Simulation summary

crystal, case, method, Bader charge on the reacting Si atom in the transition state [e]
α-cristobalite SiO2(101) with single silanols (one OH per surface Si) at 4.9 per nm², "reaction O-SiH(NMe2)2* + H2O2 → O-Si(NMe2)2(OH)* + H2O (oxidant's insertion; following O-H* + SiH(NMe2)3 → O-SiH(NMe2)2* + HNMe2; the grafted Si is bonded to one O of the surface), 1.63 nm² cell", r2SCAN+rVV10, 3.11